Within DFT (r2SCAN), AgGaSO5 (C2/c) is found to have a mean distance from the Ga site to its 2 nearest neighbours of 1.791 Å.